Computed values

InGa6P7 (Imm2), +0.8% biaxial strain in the (001) plane by MS0 => computed band gap 1.88 eV
In3Al3NP5 (P3m1) by HSE06 hybrid DFT => computed band gap 0.32 eV
RbBeCl3 (Cmc2_1), +0.8% uniaxial strain along [001] by DFT-LDA => computed smallest direct gap 4.913 eV
B33 HfPt by optB88-vdW => density of states within about 0.2 eV of the Fermi level 0.450 states/eV per atom, mean Fermi velocity 4.391 10⁵ m/s
Li2MgI4 (Cmmm) by optB88-vdW => volume 30.3 Å³ per atom
CdHg3STe3 (Amm2), +1.6% biaxial strain in the (001) plane by r2SCAN meta-GGA => volume 33.1 Å³ per atom
In5NP4 (R3m) by MVS (remark: doubtful: the gap is so narrow that the bands may be crossed or inverted) => computed smallest direct gap 0.056 eV
Zn3Al (C2/m) by DFT (PBEsol) => bulk modulus 83 GPa